r²SCAN predicts that Cd2Mg2STe2Se [Amm2] has a formation energy of -0.96 eV/atom. GFN1-xTB (tight binding) gives Ga2AlAs2P [Cm] a volume of 22.7 Å³/atom. HSE06 gives SrLaPd2As2 [C2/m] a density of states within about 0.4 eV of the Fermi level of 0.224 states/eV per atom. PBEsol predicts that HgGaAsS [R3m] has a formation energy of -0.30 eV/atom. r²SCAN predicts that IrPdGe4 [P4/mmm] (remark: without LO-TO splitting) has a highest zone-center phonon of 217 cm-1. LDA gives Mg3Hg2ZnS6 [P3m1] a formation energy of -0.97 eV/atom. OFR2 predicts that HfFe5 [F-43m] has a calculated band gap of 0.00 eV. MACE-MPA-0 (machine-learned potential) predicts that In3Ga2As5 [R3m] has a lowest optical phonon at the zone centre (negative if imaginary) of 32.29 cm⁻¹.